Task: estimate the LDA+U result for SnSrTi2O6 (P4/mmm) (remark: doubtful).
Answer: hole effective mass (harmonic mean over directions) 0.777 m0

Q: What does vdW-DF-cx give for LiAsBr₄ (C2/m)?
A: The hole effective mass (harmonic mean over directions) is 0.951 m0.

Task: estimate the RPBE result for HfWO₅ (Pmn2₁) ((010)-plane biaxial strain: +1%).
Answer: hole effective mass (harmonic mean over directions) 3.304 m0

Q: What does mBJ give for Pb₃Zr₂O₇ (I4/mmm) (external pressure of 12 GPa)?
A: The hole effective mass (harmonic mean over directions) is 0.590 m0.

Q: What does SCAN give for Cs₅SrCaP₃ (I-4m2)?
A: The hole effective mass (harmonic mean over directions) is 0.758 m0.

Task: estimate the DFT-PBEsol result for Ga3PAs2 (Cc) (+2.25% biaxial strain in the (010) plane).
Answer: hole effective mass (harmonic mean over directions) 0.088 m0, E(ε) − E(0) 10.39 meV/atom and average in-plane stress (tensile positive) 3.433 GPa

Q: What does DFT-PBEsol give for Sn₂GeSiO₈ (Cmmm) (uniaxial strain ε = -0.75% along [010]) (remark: doubtful: the differences between the cells may be largely numerical noise or rounding)?
A: The hole effective mass (harmonic mean over directions) is 1.336 m0.

Q: What does DFT-PBEsol give for lithium hexafluoroplatinate(IV) (P4₂/mnm) ((001)-plane biaxial strain: +3%) (remark: doubtful)?
A: The hole effective mass (harmonic mean over directions) is 7.860 m0.